{"compound": "amorphous TiO₂ with 4.1 OH/nm²", "system": "reaction [C2H5O]* + MoO2Cl2 → Cl* + [C2H5O]MoO2Cl at a full inhibitor layer of ethanol (bound by EtOH + OH* → C2H5O* + H2O; 4.1 per nm²), 1.46 nm² surface unit cell, gas-phase pressure of 10 Pa", "method": "transition-state theory on HSE06-D3(BJ)//r2SCAN+rVV10", "remark": "not checked against measurements; in the adsorbed product the ligand only bridges to the surface; no saddle was found; one patch of a glass that a learned potential made; the products lie above the transition state; with estimated vibrations", "base-10 logarithm of the per-site net rate in s⁻¹ at 250 °C, assuming no competing reactions": 4.2, "base-10 logarithm of the per-site net rate in s⁻¹ at 400 °C, assuming no competing reactions": 4.1, "base-10 logarithm of the per-site net rate in s⁻¹ at 550 °C, assuming no competing reactions": 4.0}
{"compound": "HfCl₄ on a-Si₃N₄ with 4.3 NH₂ and 4.3 NH per nm²", "system": "molecular adsorbate, areal density 0.86 nm⁻²", "method": "ωB97M-V//r2SCAN+rVV10", "remark": "not checked against measurements; one small patch, and a learned potential made the glass; the surface is metastable, as it has a lower form", "Ead (negative values indicate attraction to the surface) [eV]": -2.29}
{"compound": "gas-phase reaction GaH2Br → GaH2 + Br", "method": "a collision-limit estimate on ωB97M(2)//PBE0-D3(BJ)", "remark": "not checked against measurements", "upper bound on log10(k∞/s⁻¹) at 200 °C": -26.7, "upper bound on log10(k∞/s⁻¹) at 300 °C": -19.2, "upper bound on log10(k∞/s⁻¹) at 400 °C": -14.0}
{"compound": "amorphous InGaZnO₄ cooled from the melt at 3 K/ps", "system": "In atom (bonded to 6 O; to 5 O without the defect; 2.69 Å from the defect) at interstitial H (charge +1; as a hydroxyl; nearest metals Zn at 2.4 Å, In at 2.7 Å, Zn at 2.9 Å, Ga at 3.0 Å and Zn at 3.0 Å)", "method": "LAK on r2SCAN geometries", "remark": "such values missed their lab check, which had only other elements; a learned potential made the glass; includes a lasting rearrangement of the glass", "C_Q(¹¹⁵In) [MHz]": 197}
{"compound": "the gas-phase reaction GeMe4 + HF → GeMe3F + CH4", "method": "r2SCAN-D4//PBE0-D3(BJ)", "reaction enthalpy at 298 K [kJ mol⁻¹]": -105.3}
{"compound": "the aqueous cleavage of the Si-Si bond of SiH2(OH)-SiH2SiH3 (a cluster model of silicon) by HF2⁻", "system": "3 further explicit waters, etchant at 1 mol/L, associative path", "method": "ωB97M-V/C-PCM//B3LYP-D4", "remark": "this method missed its lab check; the change with temperature is unreliable", "per-bond log10 TST rate (rate in s⁻¹) for 1 M etchant at T = 80 °C": 3.5}
{"compound": "gas-phase reaction WCl5(NHMe2) → WCl5 + HNMe2", "method": "PBE0-D3(BJ)", "W-N bond length to the leaving ligand in the reactant [angstrom]": 2.310, "summed Wiberg-Mayer bond order to the departing ligand": 0.38, "relaxed force constant of the bond that breaks [N/m]": 112, "net Bader charge on the leaving group in the reactant [e]": 0.16, "vertical bond dissociation energy, electronic energy only [kJ mol⁻¹]": 193}
{"compound": "4H-SiC", "space_group": "P6₃mc", "system": "Agᵢ, overall spin moment 0 μB when the defect charge is +1, 1 μB when it is 0", "method": "HISS", "remark": "one charge is never the lowest (negative U); from an extrapolated curve; such values missed their lab check", "reorganisation energy λ for q = 0, starting at the q = +1 equilibrium geometry [eV]": 1.58}
{"compound": "substitutional nitrogen impurity (N_O) in amorphous In-Ga-Zn-O of composition In:Ga:Zn = 1:3:2", "system": "O site, originally CN = 3 with r(O–Ga) = 1.85, 1.87, 1.89 Å", "method": "HISS", "remark": "a learned potential made the glass; not checked against measurements, and a related check on crystals missed; a single hole may be bound too weakly; one site in one model", "(0/+1) level's depth below the conduction band minimum [eV]": 1.88, "(−1/0) level's depth below the conduction band minimum [eV]": 1.76, "(0/+1) level relative to the valence band maximum [eV]": 1.80, "(−1/0) level relative to the valence band maximum [eV]": 1.93}
{"compound": "AlN(0001) with a mixed 3:1 NH₂:NH₃ termination, one group on every top Al atom", "system": "reaction N-H* + RuO4 → N-RuO3(OH)*, in-plane cell area 1.00 nm²", "method": "r2SCAN+rVV10", "remark": "not checked against measurements; the polar slab has an unscreened field", "reaction energy with the products still adsorbed, referenced to the separated reactants [eV]": 0.93}
{"compound": "clean mixed-dimer InP(001)-(2×4) surface", "system": "reaction AsH2C(CH3)3(g) → AsHC(CH3)3* + H* (dissociative adsorption; AsHC(CH3)3 goes to the In atom and H to the P atom) at the two atoms of one dimer (bare In and bare P), in-plane supercell area 2.77 nm²", "method": "r2SCAN+rVV10", "TS distance between the As and In atoms that become bonded [angstrom]": 2.69, "TS distance between the H and P atoms that become bonded [angstrom]": 1.82, "TS bond length of the As–H bond that is cleaved [angstrom]": 1.75, "lower bound on the imaginary mode frequency at the first-order saddle point [1/cm]": 791}
{"compound": "CO₂* → CO* + O* on Ru(0001) precovered with 11.8 O/nm²", "system": "slab cell with a surface area of 1.02 nm²", "method": "harmonic transition-state theory on RPBE//rev-vdW-DF2", "log10(k1/s⁻¹), forward step, T = 200 °C": -9.5, "log10(k1/s⁻¹), forward step, T = 300 °C": -6.0, "log10(k1/s⁻¹), forward step, T = 400 °C": -3.5, "base-10 logarithm of the per-site reverse rate constant in s⁻¹ at 300 °C and unit coverages": -1.0, "log10 γ (reaction probability per gas-phase collision with the surface, no blocking by the layer, 300 °C)": -21.0}